First-principles data

transition-state theory on rev-vdW-DF2//r2SCAN+rVV10 predicts that the reaction O-[C6H11]* + MoCl5 → O-MoCl4* + [C6H11]Cl at a full inhibitor layer of 3-hexyne (bound by hexyne + H* → C6H11*; 2.7 per nm²), less one molecule per cell, on amorphous TiO2 with 4.1×10¹⁴ OH/cm² (1.46 nm² supercell, gas pressure 10 Pa) (remark: not checked against measurements; an unconfirmed saddle; one patch of a glass that a learned potential made; with estimated vibrations) has a decadic logarithm of the rate coefficient in s⁻¹ for reaction out of the adsorbed state at 400 °C of 0.8.